Computed values

| Formula | System | Method | Remark | Polar displacement parallel to a averaged over zirconium sites [Å] | Mean Zr polar displacement along the b axis [Å] | Mean Zr polar displacement ⟨u_c⟩ [Å] |
|---|---|---|---|---|---|---|
| perovskite-phase BaZrO₃ with 1 bismuth and 1 sodium co-substituted for barium in every 8 formula units | lowest arrangement found, stress-free, space group Pm, pseudocubic axes a ≤ b ≤ c | DFT-LDA | not checked against measurements; includes local shifts around the defects | 0.000 | 0.042 | 0.052 |